DFT results

hexagonal titanium diboride (P6/mmm), Li dissolved, rich limits from the elemental reference phases or the onset of spontaneous vacancy formation, neglecting secondary compound phases; RPBE on r2SCAN geometries (remark: the same calculation in r2SCAN missed its lab check; may not be converged with the cell's size; this route is in doubt); activation energy for Ti-vacancy-mediated diffusion at equilibrium under Ti-rich conditions, referenced to the most stable site: 10.06 eV; B-rich equilibrium activation enthalpy of diffusion via V_Ti, with its most stable site as the zero of energy: 6.96 eV
cubic titanium(IV) carbide (Fm-3m), Sb dissolved, rich limits from the elemental reference phases or the onset of spontaneous vacancy formation, neglecting secondary compound phases; RPBE on r2SCAN geometries (remark: the same calculation in r2SCAN missed its lab check; this route is in doubt); activation energy for Ti-vacancy-mediated diffusion at equilibrium under Ti-rich conditions, referenced to the most stable site: 7.36 eV; C-rich equilibrium activation enthalpy of diffusion via V_Ti, with its most stable site as the zero of energy: 6.86 eV
cubic RuTi (Pm-3m), Ta dissolved, rich limits from the elemental reference phases or the onset of spontaneous vacancy formation, neglecting secondary compound phases; RPBE on r2SCAN geometries (remark: the same calculation in r2SCAN missed its lab check); Ru-rich equilibrium activation enthalpy of diffusion via V_Ti, with its most stable site as the zero of energy: 4.93 eV; activation energy for Ti-vacancy-mediated diffusion at equilibrium under Ti-rich conditions, referenced to the most stable site: 6.59 eV